DFT results

At the r2SCAN level, Ni2CuAl (space group Pmmn) shows a density of 7.661 g cm⁻³, an average distance from each atom to its closest neighbor of 2.454 Å, a unit-cell edge length a of 4.082 Å, a unit-cell parameter b of 5.324 Å, a unit cell dimension c of 4.147 Å and an average distance from the Al site to its 12 nearest neighbors of 2.533 Å.
According to r2SCAN, tetragonal TiCuSiP (space group P4/nmm) has a density of 5.186 g cm⁻³, an average distance from each atom to its closest neighbor of 2.462 Å, a unit-cell edge length a of 3.469 Å, a unit cell dimension c of 9.070 Å and an average distance from the Ti site to its 12 nearest neighbors of 2.772 Å.
At the r2SCAN level, Nb4V (space group I4/m) shows a density of 8.203 g cm⁻³, an average distance from each atom to its closest neighbor of 2.776 Å, a unit-cell edge length a of 7.254 Å, a unit cell dimension c of 3.252 Å and an average distance from the V site to its 8 nearest neighbors of 2.776 Å.
According to r2SCAN+rVV10, Ti3Se2Te4 (space group P-6m2) has a density of 5.595 g cm⁻³, an average distance from each atom to its closest neighbor of 2.719 Å, a unit-cell edge length a of 3.659 Å, a unit cell dimension c of 20.78 Å and an average distance from the Ti site to its 6 nearest neighbors of 2.719 Å.
According to r2SCAN, cubic Pd3Mg7 (space group Im-3m) has a density of 4.104 g cm⁻³, an average distance from each atom to its closest neighbor of 2.706 Å, a unit-cell edge length a of 9.252 Å and an average first-shell bond length around the Mg site of 2.799 Å.
At the r2SCAN level, tetragonal Mo2Co3Al (space group P4/mmm) shows a density of 8.981 g cm⁻³, an average distance from each atom to its closest neighbor of 2.516 Å, a unit-cell edge length a of 2.672 Å, a unit cell dimension c of 10.24 Å and a shortest interatomic distance involving Mo of 2.599 Å.
According to HSE06, K2HgSiSe4 (space group I-42m) has a density of 4.596 g cm⁻³, an average distance from each atom to its closest neighbor of 2.615 Å, a unit-cell edge length a of 8.100 Å, a unit cell dimension c of 6.858 Å and an average distance from the Si site to its 4 nearest neighbors of 2.296 Å.
According to r2SCAN, orthorhombic InGa3AsSb3 (space group Amm2) has a density of 5.512 g cm⁻³, an average distance from each atom to its closest neighbor of 2.583 Å, a unit-cell edge length a of 4.337 Å, a unit-cell parameter b of 8.659 Å, a unit cell dimension c of 12.26 Å and an average distance from the Ga site to its 4 nearest neighbors of 2.629 Å.
According to PBEsol, orthorhombic Fe7Pt (space group Cmmm) has a density of 10.37 g cm⁻³, an average distance from each atom to its closest neighbor of 2.408 Å, a unit-cell edge length a of 2.856 Å, a unit-cell parameter b of 4.134 Å, a unit cell dimension c of 15.89 Å and an average distance from the Pt site to its 8 nearest neighbors of 2.560 Å.
At the r2SCAN level, trigonal Ga5AlP4Sb2 (space group P3m1) shows a density of 4.471 g cm⁻³, an average distance from each atom to its closest neighbor of 2.409 Å, a unit-cell edge length a of 4.003 Å, a unit cell dimension c of 19.88 Å and an average distance from the P site to its 4 nearest neighbors of 2.410 Å.
According to r2SCAN, tetragonal Zr5MnRh4 (space group P4/mmm) has a density of 8.848 g cm⁻³, an average distance from each atom to its closest neighbor of 2.804 Å, a unit-cell edge length a of 3.252 Å, a unit cell dimension c of 16.37 Å and an average distance from the Zr site to its 14 nearest neighbors of 3.010 Å.
According to PBEsol, rhombohedral Pb2Y2ZnW2O12 (space group R-3) has a density of 8.528 g cm⁻³, an average distance from each atom to its closest neighbor of 2.028 Å, a unit-cell edge length a of 5.580 Å, a unit cell dimension c of 26.38 Å and an average distance from the Y site to its 9 nearest neighbors of 2.464 Å.
At the r2SCAN level, orthorhombic Cu2Bi2ZrO4SeS (space group Cmcm) shows a density of 8.153 g cm⁻³, an average distance from each atom to its closest neighbor of 2.318 Å, a unit-cell edge length a of 5.323 Å, a unit-cell parameter b of 23.36 Å, a unit cell dimension c of 5.315 Å and an average distance from the Zr site to its 8 nearest neighbors of 2.256 Å.
At the r2SCAN level, rhombohedral Hf2VNi3 (space group R-3m) shows a density of 11.41 g cm⁻³, an average distance from each atom to its closest neighbor of 2.558 Å, a unit-cell edge length a of 4.996 Å, a unit cell dimension c of 11.79 Å and an average distance from the Hf site to its 16 nearest neighbors of 2.927 Å.
According to r2SCAN, BaCaPBr (space group R-3m) has a density of 3.506 g cm⁻³, an average distance from each atom to its closest neighbor of 3.052 Å, a unit-cell edge length a of 4.875 Å, a unit cell dimension c of 39.79 Å and an average distance from the P site to its 4 nearest neighbors of 2.926 Å.
According to HSE06, CsLiCdSe2 (space group Cm) has a density of 4.647 g cm⁻³, an average distance from each atom to its closest neighbor of 2.837 Å, a unit-cell edge length a of 12.54 Å, a unit-cell parameter b of 12.54 Å, a unit cell dimension c of 8.094 Å and an interaxial angle β in the conventional cell of 112.8 °.
According to r2SCAN, cubic CuIr7 (space group Fm-3m) (biaxial ε∥ = -2%, (001) plane) has a density of 21.33 g cm⁻³, an average distance from each atom to its closest neighbor of 2.650 Å, a shortest center-to-vertex distance in the Cu coordination polyhedron of 2.650 Å, a longest center-to-vertex distance in the Cu coordination polyhedron of 2.706 Å and a strain perpendicular to the (001) plane of 2.122 %.
At the r2SCAN level, Ca4CoNi3Ga8 (space group Cm) shows a density of 5.506 g cm⁻³, an average distance from each atom to its closest neighbor of 2.542 Å, a unit-cell edge length a of 7.993 Å, a unit-cell parameter b of 13.75 Å, a unit cell dimension c of 5.602 Å and an interaxial angle β in the conventional cell of 111.0 °.
According to HSE06, trigonal RbCdBiBr6 (space group P312) has a density of 4.118 g cm⁻³, an average distance from each atom to its closest neighbor of 2.886 Å, a unit-cell edge length a of 7.351 Å, a unit cell dimension c of 7.637 Å and an average distance from the Rb site to its 6 nearest neighbors of 3.504 Å.
According to PBEsol, cubic LiTmNiSn (space group F-43m) has a density of 8.669 g cm⁻³, an average distance from each atom to its closest neighbor of 2.801 Å, a unit-cell edge length a of 6.469 Å and an average distance from the Tm site to its 8 nearest neighbors of 2.801 Å.
According to HSE06, cubic Zr3TiO8 (space group P-43m) (biaxial ε∥ = +1.2%, (001) plane) has a density of 5.662 g cm⁻³, an average distance from each atom to its closest neighbor of 1.992 Å, a shortest center-to-vertex distance in the Zr coordination polyhedron of 2.080 Å, a longest center-to-vertex distance in the Zr coordination polyhedron of 2.380 Å and a strain perpendicular to the (001) plane of -0.829 %.
According to PBEsol, monoclinic Fe3RuNi8 (space group C2/m) has a density of 9.367 g cm⁻³, an average distance from each atom to its closest neighbor of 2.460 Å, a unit-cell edge length a of 8.669 Å, a unit-cell parameter b of 4.958 Å, a unit cell dimension c of 6.090 Å and an interaxial angle β in the conventional cell of 90.81 °.
At the r2SCAN level, LaCo (space group Cmcm) shows a density of 7.164 g cm⁻³, an average distance from each atom to its closest neighbor of 2.613 Å, a unit-cell edge length a of 3.944 Å, a unit-cell parameter b of 12.06 Å, a unit cell dimension c of 3.857 Å and an average distance from the La site to its 7 nearest neighbors of 3.069 Å.
According to PBEsol, monoclinic Nb3Hf2Ta3C8 (space group P2/m) has a density of 11.77 g cm⁻³, an average distance from each atom to its closest neighbor of 2.229 Å, a unit-cell edge length a of 5.487 Å, a unit-cell parameter b of 3.168 Å, a unit cell dimension c of 10.51 Å and an interaxial angle β in the conventional cell of 100.1 °.